DFT results

| compound | symmetry | theory | result |
|---|---|---|---|
| V2AlB6 | P6/mmm | DFT-r2SCAN | volume 8.0 A^3/atom |
| Bi4Nb10WTcO36 | P-1, No. 2 | DFT-r2SCAN | bulk elastic modulus 98 GPa |
| Cu2Au4Al3 | Imm2 | DFT-r2SCAN | magnetic moment 0.00 μ_B/atom |
| cesium gallium aluminum telluride (Cs2GaAlTe4) | C2/c, No. 15 | DFT-HSE06 | theoretical band gap 2.41 eV |